LaAuO2 (space group P2/c, no. 13); HSE06; average bond length from Au to its 2 closest atoms: 2.051 Å